{"compound": "Mn2Y2CSi2", "space_group": "C2/m", "system": "spins ferromagnetic", "method": "GGA-PBEsol", "formation energy [eV per atom]": -0.71}
{"compound": "NiIrFeV", "space_group": "Pmmm", "system": "-1% biaxial strain in the (001) plane", "method": "PBEsol+DMFT", "largest lasting moment of a d shell in the paramagnet [μB]": 0.856, "largest instantaneous moment of a d shell [μB]": 1.977, "mass enhancement of the quasiparticles": 1.841}
{"compound": "Al5Cu6Ti", "space_group": "Cmmm", "method": "PET-MAD-S 1.6 (machine-learned potential)", "remark": "doubtful: it relaxed to a cell whose proportions differ from the given one's by over 8%", "shear modulus (Hill average) [GPa]": 40.32, "Young's modulus (Hill average) [GPa]": 109.3, "Poisson's ratio (Hill average)": 0.356, "longitudinal speed of sound in a polycrystal [km/s]": 5.519, "transverse speed of sound in a polycrystal [km/s]": 2.609, "elastic Debye temperature [K]": 370.0}
{"compound": "Bi2MgO6", "space_group": "P-421m", "method": "SevenNet-0 (machine-learned potential)", "volume [Å³ per atom]": 13.8}